Simulation summary

* La2ONCl (C2/m, no. 12): r2SCAN shifted to the HSE06 gap long-wavelength index of refraction 2.11, ion-clamped dielectric constant 4.43, optical constant n at 589 nm 2.18, long-wavelength Δn 0.162, birefringence at a wavelength of 589 nm 0.179, Abbe value 20